{"compound": "NbPd2 intermetallic", "space_group": "Immm, no. 71", "system": "(100) in-plane biaxial strain of -3%, no out-of-plane cell relaxation", "method": "GGA-PBEsol", "lowest optical phonon at the zone centre (negative if imaginary) [cm⁻¹]": 157.2}